DFT results

When Ca on an InGaP$_2$ (001) substrate is calculated with r²SCAN with HSE06 band edges (remark: this method failed a lab check: a barrier's change between two contacts on one III–V crystal; this method failed a lab check: a barrier's change between two nitrides or other such compounds on Si or Ge), the electron barrier is 0.221 eV and the hole barrier is 1.51 eV. When Hf on a GaAs (100) substrate is calculated with r²SCAN with HSE06 band edges (remark: this method failed a lab check: a barrier's change between two contacts on one III–V crystal; this method failed a lab check: a barrier's change between two nitrides or other such compounds on Si or Ge), the electron barrier is 0.567 eV and the hole barrier is 0.658 eV. Experiment gives Hf on GaAs a Schottky barrier for electrons of 0.72 eV (300 K, n-type) and a Schottky barrier for holes of 0.68 eV (300 K). We ran r²SCAN+rVV10 with HSE06 band edges on Pm-3m AuZn(110) on I4/mmm La2O2Te(103) (remark: this method failed a lab check: a barrier's change between two metals on one substrate) and found that its electron barrier is 1.60 eV and its hole barrier is 1.02 eV. We ran r²SCAN+rVV10 with HSE06 band edges on the Ni$_2$Si (100) (Pnma)/SrMoO$_4$ (112) (I4$_1$/a) contact (remark: this method failed a lab check: a barrier's change between two metals on one substrate) and found that its electron barrier is 0.694 eV and its hole barrier is 4.49 eV. When the Rh (111)/PbF$_2$ (111) (fluorite type) interface is calculated with r²SCAN+rVV10 with HSE06 band edges, the electron barrier is 2.70 eV. We ran r²SCAN+rVV10 with HSE06 band edges on the Co (111) (Fm$\bar{3}$m)/MoTe$_2$ (0001) (P6$_3$/mmc) contact, fit 2 (remark: this method failed a lab check: a barrier's change between two metals on one substrate) and found that its electron barrier is 0.446 eV and its hole barrier is 0.763 eV. We ran r²SCAN+rVV10 with HSE06 band edges on the Au (111) (Fm$\bar{3}$m)/BaSiN$_2$ (010) (Cmce) contact (remark: this method failed a lab check: a barrier's change between two metals on one substrate) and found that its electron barrier is 3.71 eV and its hole barrier is 0.426 eV. When R-3m PtCoO2(0001) on P-3m1 Ge2Sb2Te5(0001) is calculated with r²SCAN+rVV10 with HSE06 band edges (remark: this method failed a lab check: a barrier's change between two metals on one substrate), the electron barrier is 0.0135 eV and the hole barrier is 0.319 eV. When the Ni$_3$C (01$\bar{1}$2) (R$\bar{3}$c)/Ag$_2$BaS$_2$ (0001) (P$\bar{3}$m1) contact is calculated with r²SCAN+rVV10 with HSE06 band edges (remark: this method failed a lab check: a barrier's change between two metals on one substrate), the electron barrier is 0.0789 eV and the hole barrier is 1.91 eV. When Au(111) on BaO(110) (rock salt structure) is calculated with r²SCAN+rVV10 with HSE06 band edges, the electron barrier is 1.72 eV. When Au (100)/MoSi$_2$N$_4$ monolayer is calculated with r²SCAN+rVV10 with HSE06 band edges (remark: this method failed a lab check: a barrier's change between two contacts, against spectra), the electron barrier is 0.880 eV and the hole barrier is 1.50 eV. When the YPd$_3$ (110) (Pm$\bar{3}$m)/ZnSiAs$_2$ (101) (I$\bar{4}$2d) contact is calculated with r²SCAN+rVV10 with HSE06 band edges (remark: this method failed a lab check: a barrier's change between two metals on one substrate), the electron barrier is 1.05 eV and the hole barrier is 0.644 eV. When Fm-3m Al(111) on P63mc CdSe(11-20) is calculated with r²SCAN+rVV10 with HSE06 band edges (remark: this method failed a lab check: a barrier's change between two metals on one substrate), the electron barrier is -0.103 eV and the hole barrier is 1.56 eV. Experimentally, Al on CdSe has a Schottky barrier for electrons of 0.98 eV (evaporated film, capacitance measurements). When a GaN channel with an a-Al$_{0.5}$Hf$_{0.5}$O$_{1.27}$N$_{0.32}$ dielectric is calculated with r²SCAN with hybrid band edges (remark: a learned potential made the glass; this method failed a lab check: barrier for electrons), the electron barrier is 1.82 eV. When Sb(0001) on La2SiO5(100) (X1 oxyorthosilicate structure) is calculated with r²SCAN+rVV10 with HSE06 band edges, the electron barrier is 3.61 eV. We ran r²SCAN+rVV10 with HSE06 band edges on CoSi$_2$ (111)/WSSe monolayer (S side down) (remark: this method failed a lab check: a barrier's change between two contacts, against spectra) and found that its electron barrier is 1.07 eV and its hole barrier is 0.860 eV. We ran r²SCAN+rVV10 with HSE06 band edges on As (0001)/ZrS$_2$ monolayer (remark: this method failed a lab check: a barrier's change between two contacts, against spectra) and found that its electron barrier is 0.277 eV and its hole barrier is 1.71 eV. When In (101)/MoS$_2$ monolayer is calculated with r²SCAN+rVV10 with HSE06 band edges (remark: this method failed a lab check: a barrier's change between two contacts, against spectra), the electron barrier is 0.260 eV and the hole barrier is 1.82 eV. We ran r²SCAN+rVV10 with HSE06 band edges on Im-3m Ta(111) on R-3m GaGeTe(0001) (remark: this method failed a lab check: a barrier's change between two metals on one substrate) and found that its electron barrier is 0.808 eV and its hole barrier is -0.00398 eV. When the Pd (110) (Fm$\bar{3}$m)/WO$_3$ (001) (P4/nmm) contact, fit 2 is calculated with r²SCAN+rVV10 with HSE06 band edges (remark: this method failed a lab check: a barrier's change between two metals on one substrate), the electron barrier is -0.445 eV and the hole barrier is 2.11 eV. When the TiAl$_3$ (112) (I4/mmm)/Ca$_2$Ga$_2$O$_5$ (010) (Ima2) contact is calculated with r²SCAN+rVV10 with HSE06 band edges (remark: this method failed a lab check: a barrier's change between two metals on one substrate), the electron barrier is 0.320 eV and the hole barrier is 3.68 eV. We ran r²SCAN+rVV10 with HSE06 band edges on Ca$_2$N/GaTe monolayer (remark: the sheet didn't stay whole; this method failed a lab check: a barrier's change between two contacts, against spectra) and found that its electron barrier is 0.602 eV and its hole barrier is 1.52 eV. We ran r²SCAN+rVV10 with HSE06 band edges on the V$_2$C (111) (Pbcn)/SrTe (100) (Fm$\bar{3}$m) contact (remark: this method failed a lab check: a barrier's change between two metals on one substrate) and found that its electron barrier is 0.528 eV and its hole barrier is 1.67 eV. When the HfIr$_3$ (110) (Pm$\bar{3}$m)/ScAl$_3$N$_4$ (010) (Cm) [wurtzite (11-20)] contact is calculated with r²SCAN+rVV10 with HSE06 band edges (remark: this method failed a lab check: a barrier's change between two metals on one substrate), the electron barrier is 2.52 eV and the hole barrier is 2.52 eV. We ran r²SCAN with HSE06 band edges on Sn on a Ga$_2$AsP (001) substrate (remark: this method failed a lab check: a barrier's change between two contacts on one III–V crystal; this method failed a lab check: a barrier's change between two nitrides or other such compounds on Si or Ge) and found that its electron barrier is 0.967 eV and its hole barrier is 0.840 eV. When the LaRu$_2$ (110) (Fd$\bar{3}$m)/Si (110) (Fd$\bar{3}$m) contact, fit 2 is calculated with r²SCAN+rVV10 with HSE06 band edges (remark: this method failed a lab check: a barrier's change between two metals on one substrate), the electron barrier is 0.745 eV and the hole barrier is 0.371 eV. When Ag (111)/HfS$_2$ monolayer is calculated with r²SCAN+rVV10 with HSE06 band edges (remark: this method failed a lab check: a barrier's change between two contacts, against spectra), the electron barrier is 0.242 eV and the hole barrier is 1.81 eV. When P6/mmm ZrB2(0001) on P63/mmc Li3P(0001) is calculated with r²SCAN+rVV10 with HSE06 band edges (remark: this method failed a lab check: a barrier's change between two metals on one substrate), the electron barrier is 0.884 eV and the hole barrier is 0.401 eV. We ran r²SCAN+rVV10 with HSE06 band edges on Ag (111)/MoS$_2$ monolayer (remark: this method failed a lab check: a barrier's change between two contacts, against spectra) and found that its electron barrier is 0.312 eV and its hole barrier is 1.77 eV. When the Pt (100) (Fm$\bar{3}$m)/Pb$_2$OClF (010) (Cmme) contact is calculated with r²SCAN+rVV10 with HSE06 band edges (remark: this method failed a lab check: a barrier's change between two metals on one substrate), the electron barrier is 1.53 eV and the hole barrier is 1.81 eV. When the TaS$_2$ (0001) (P6$_3$/mmc)/BaGeO$_3$ (001) (P2$_1$2$_1$2$_1$) contact is calculated with r²SCAN+rVV10 with HSE06 band edges (remark: this method failed a lab check: a barrier's change between two metals on one substrate), the electron barrier is 4.31 eV and the hole barrier is 1.20 eV. We ran r²SCAN+rVV10 with HSE06 band edges on the Pt$_2$B (0001) (P6$_3$/mmc)/TiO$_2$ (110) (P4$_2$/mnm) contact (remark: this method failed a lab check: a barrier's change between two metals on one substrate) and found that its electron barrier is 0.480 eV and its hole barrier is 2.89 eV.